Simulation summary

formula; space group; case; method; surface energy σ [J m-2]
HfGeSe; P4/nmm; (001) surface, ending in Se over Hf; r2SCAN; 0.27
C10H8CoN6O4S2; No. 2; (0 1 1)-oriented surface, top layer a half layer of S, then a half layer of CN, a half layer of Co, a half layer of CN, a half layer of S and HO; r2SCAN+rVV10; 0.27
CrTiTaO6; No. 102; (1 0 0)-oriented surface, top layer 3 O, then CrTiTa; r2SCAN+U; 1.35
Na2Li2B2O5; Cmcm; (110) surface, ending in half a plane of Na over Na; r2SCAN; 0.60
BaAgSF; No. 129; (1 0 0)-oriented surface, top layer BaAgSF, then BaAgSF; r2SCAN; 0.68
MgZr2N; No. 166; (10-11)-oriented surface, top layer a half layer of Mg, then Zr; r2SCAN; 1.72
MgZnSe2; I-42d; (110) surface, ending in MgZnSe2 over MgZnSe2; r2SCAN+rVV10; 0.59
Ba3GaS4Br; No. 62; (0 1 0)-oriented surface, top layer Ba, then S; r2SCAN+rVV10; 0.54